r2SCAN with HSE06 band edges predicts that Yb on Mg's site in akimotoite (MgSiO3) (R-3) has a (+/2+) defect level above the top of the valence band of 0.53 eV, a (+/2+) defect level below the bottom of the conduction band of 7.60 eV, a (0/+) defect level above the top of the valence band of 4.67 eV and a (0/+) defect level below the bottom of the conduction band of 3.46 eV.
r2SCAN+rVV10 with HSE06 band edges predicts that an arsenic vacancy (VAs) in K2LiInAs2 (Cmce) (at (0, 0.1, 0.23), Wyckoff 8f) (remark: further charges may be stable) has a (0/+) defect level above the top of the valence band of 1.04 eV, a (0/+) defect level below the bottom of the conduction band of 0.37 eV, a (−/0) defect level above the top of the valence band of 1.24 eV and a (−/0) defect level below the bottom of the conduction band of 0.17 eV.
r2SCAN with HSE06 band edges predicts that a nitrogen self-interstitial (N_i) in CuAu-ordered GaAlN2 has a (+/2+) defect level above the top of the valence band of 0.56 eV, a (+/2+) defect level below the bottom of the conduction band of 3.61 eV, a (0/+) defect level above the top of the valence band of 2.06 eV, a (0/+) defect level below the bottom of the conduction band of 2.11 eV, a (−/0) defect level above the top of the valence band of 3.15 eV and a (−/0) defect level below the bottom of the conduction band of 1.02 eV.
r2SCAN with HSE06 band edges gives Hf vacancy in Ba2Hf3O8 (C2/m) (site 4h at 0 0.26 0.5) (remark: further charges may be stable) a (−/0) defect level above the top of the valence band of 1.64 eV, a (−/0) defect level below the bottom of the conduction band of 4.07 eV, a (4−/3−) defect level above the top of the valence band of 2.40 eV and a (4−/3−) defect level below the bottom of the conduction band of 3.31 eV.